DFT results

1. Zr4Ag3AuZn4 (Imm2): r2SCAN mean separation ⟨d⟩ between gold and its 11 closest neighbors 2.896 Å